First-principles data

Formula & System & Method & Remark & Result \\
\hline
amorphous indium zinc oxide with an atomic In:Zn ratio of 5:1 & In atom (bonded to 6 O; 3.71 Å from the defect) at interstitial H (charge -1; as a hydroxyl; nearest metals Zn at 2.5 Å, In at 2.7 Å, In at 2.9 Å, In at 2.9 Å and In at 3.1 Å) & LAK on r2SCAN geometries & such values missed their lab check, which had only other elements; a learned potential made the glass; it may ionize in a larger cell; metals trap two of the electrons, and in HSE06 such forms are almost never as stable as charge +1; includes a lasting rearrangement of the glass & ¹¹⁵In NQCC (C_Q) 228 MHz \\
missing oxygen atom in the amorphous In$_{2}$O$_{3}$ network & 180-atom sample no. 6 & DD-PBE0 + transition-state theory with r2SCAN prefactors & a learned potential made the glass; not checked against measurements; corrected for the glass's own relaxation & lg(D / cm² s⁻¹) at 100 °C for q = +2 -16.9 \\
layered hexagonal Al$_{0.67}$Sc$_{0.33}$N alloyed with Zn and Hf (8.33% and 8.33% of the cation sublattice, respectively), flat layers imposed & stress-free, one quasi-random Al24Sc16Hf4Zn4N48 cell & HSE06 on r2SCAN+rVV10 geometries & this method missed its lab check & computed band gap (counting any defect levels) 2.20 eV \\
Si-doped rutile GeO$_{2}$ (P42/mnm) with 6.25% of the Ge sites substituted (2.2×10²¹ cm⁻³) & periodic array of neutral dopants, at the undoped r2SCAN lattice, no spin-orbit coupling & TASK on r2SCAN geometries & not checked against measurements & computed forbidden energy gap of the dopant-free host 3.378 eV; computed gap between occupied and unoccupied bands of the doped supercell at the sampled k-points 3.391 eV \\